Calculated properties

* FeAlGe in P4_2/mmc, tetragonal: PBEsol B_0 148 GPa
* BaSeBr in Immm, orthorhombic: LDA (remark: doubtful: it includes the strain energy of another functional's geometry) formation energy per atom -1.93 eV/atom
* MgFeIrSn in F-43m, cubic: LDA average volume per atom 14.3 A^3/atom
* PdAgZnIn in F-43m, cubic: PBEsol (remark: without LO-TO splitting) top zone-centre optical mode 160 cm⁻¹